First-principles data

r2SCAN+rVV10 run on ordered PtS₀.₅Se₁.₅ (Pm), two-dimensional structure, 1L nanosheet (remark: doubtful) finished: CBM depth below vacuum = 4.62 eV
LDA run on InGa₂AlSe₆ (C2/c), (001)-oriented surface, film thickness 13.0 Å finished: CBM depth below vacuum = 5.13 eV